Computed values

HSE06+D3(BJ) gives Cl on S's site with added H near the interface of amorphous HfO2 on monolayer MoS2 (1.3 Å into the monolayer MoS2 from interface 1) (remark: one site in one model; this method missed its lab check) an isotropic Mo-95 hyperfine coupling of the atom with the most spin (charge state 0) of 39.3 MHz.

HSE06+D3(BJ) predicts that a Mo vacancy near the interface of h-BN on monolayer MoS2 (3.1 Å into the monolayer MoS2 from interface 2, at a site bonded to 6 S) (remark: one site in one model; the carrier is trapped on other atoms nearby; a broken-symmetry spin state; this method missed its lab check) has an isotropic Mo-95 hyperfine coupling of the atom with the most spin (charge state -1) of 51.2 MHz.

HSE06+D3(BJ) gives a vacant S site near the amorphous Al2O3/monolayer MoS2 interface (1.5 Å into the monolayer MoS2 from interface 2, at a site bonded to 3 Mo) (remark: one site in one model; this method missed its lab check) an isotropic Mo-95 hyperfine coupling of the atom with the most spin (charge state +1) of -24.8 MHz.